## Cu$_{2}$NiPt(010) surface (Cm, #8), 6.6 Å film
BLYP results
remark: doubtful: it includes the strain energy of another functional's geometry
specific surface energy: 1.5 J/m2

## Ca6BiSiN2 (Fm-3m), neutral Bi-on-Si antisite, 40-atom cell
DFT-r2SCAN results
density of states N(E) averaged over approximately E$_{F}$ ± 0.4 eV: 0.379 states/eV per atom